r2SCAN + dilute-defect thermodynamics run on Ni2Si (dinickel silicide) (space group Pnma, No. 62), Ni monovacancy, crystallographic site, multiplicity 4, oriented site-symmetry symbol .m., lowest-energy form of this kind found (remark: this method missed its lab check on diffusion in compounds) finished: effective (Arrhenius) formation energy at 300 °C (stoichiometric crystal) = 0.87 eV, effective (Arrhenius) formation energy at 300 °C (0.2 at.% excess Ni) = 1.16 eV, effective (Arrhenius) formation energy at 300 °C (0.2 at.% excess Si) = 0.00 eV
PBEsol + dilute-defect thermodynamics run on Al6Re (space group Cmcm, No. 63), Al monovacancy, 8-fold Wyckoff position with ..m symmetry (remark: the same calculation in r2SCAN missed its lab check on diffusion in compounds) finished: effective (Arrhenius) formation energy at 300 °C (stoichiometric crystal) = 2.30 eV, effective (Arrhenius) formation energy at 300 °C (0.2 at.% excess Al) = 2.48 eV, effective (Arrhenius) formation energy at 300 °C (0.2 at.% excess Re) = 2.04 eV